Simulation summary

Compound & Space group & Case & Theory & Remark & Result \\
\hline
BaNiSi & Cmce & (001) surface, 3.8 Å film & PBEsol & - & E$_{surf}$ 1.15 J/m^2 \\
Fe$_2$Si & #189 & (10$\bar{1}$0) face, 5.6 Å thin film & HSE06 & - & E$_{vac}$ − E$_F$ 4.66 eV \\
SrB$_6$ & #221 & potassium-for-strontium substitution (KSr), on 1 of 8 sublattice sites & r²SCAN & - & substitution energy 2.63 eV \\
AlPt$_6$Mg$_5$ & #71 & gold-for-platinum substitution (AuPt) (13-fold site), on 1 of 12 sublattice sites & r²SCAN & doubtful & substitution energy 0.94 eV \\